1. amorphous SiO<sub>2</sub> surface bearing 4.1 OH groups per nm², tetraisopropoxohafnium adsorbed on a full inhibitor layer of (dimethylamino)trimethylsilane (bound by SiMe3(NMe2) + H* → SiC3H9* + C2H7N; 2.8 per nm²), less one molecule per cell,, slab cell with a surface area of 1.45 nm²: ωB97M-V//r2SCAN+rVV10 (remark: not checked against measurements; crowded by its periodic images; one patch of a glass that a learned potential made; the slab has a lower form) molecular adsorption energy (negative if bound) -1.01 eV
2. bare W(110), HfI4 adsorbed on a full inhibitor layer of acetylacetone (enol) (bound by Hacac → C5H7O2* + ½ H2; 2.7 per nm²), less one molecule per cell,, 1.48 nm² cell: rev-vdW-DF2//r2SCAN+rVV10 (remark: not checked against measurements) molecular adsorption energy (negative if bound) -3.22 eV
3. amorphous Si3N4 with 4.3 NH2 and 4.3 NH per nm², MoCl5 adsorbed on a full inhibitor layer of benzotriazole (bound by benzotriazole + NH2* → C6H4N3* + NH3; 3.4 per nm²), 1.16 nm² cell: rev-vdW-DF2//r2SCAN+rVV10 (remark: not checked against measurements; one patch of a glass that a learned potential made; the slab has a lower form) molecular adsorption energy (negative if bound) -0.65 eV